Computed values

When Fe(Hf) in monoclinic HfO2 (space group P21/c) (total spin moment of 6 μB in the +2 charge state and 5 μB in the +1 charge state) is calculated with HISS (remark: the same atoms are lower as another defect; the spin is unsure; the host also self-traps holes; such values missed their lab check), the Franck-Condon photoionization energy for hole release from charge +2 is 2.15 eV.